HfZr$_{2}$Ru$_{3}$ in P4/mmm, #123, [001] axis strained uniaxially by -1.5% by MACE-MPA-0 (machine-learned potential) (remark: without LO-TO splitting) -> highest zone-center phonon 246 cm-1
Mo$_{2}$ReSSe$_{5}$ in Cm, #8, (001) plane strained biaxially by -1.6% by rVV10 (remark: doubtful: the cell may not be fully relaxed; without LO-TO splitting) -> highest zone-center phonon 361 cm-1